## pristine W(110), surface W atom (bonded to 10 W, and to Ga and C of the adsorbate; 0.1 Å above the adsorbate-free surface's top heavy atom) beside the adsorbed product of the step GaMe3 → GaMe2* + Me*, adsorption density 0.88 nm⁻²
PBEsol ΔSCF on r²SCAN+rVV10 geometries results
remark: its lab check passed, but had no case like this; the product may have lower forms
core-level W 4f7/2 binding energy (from the Fermi level, calibrated to one measured line): 31.33 eV
core-level W 4f7/2 binding-energy shift (relative to the substrate's own line): -0.06 eV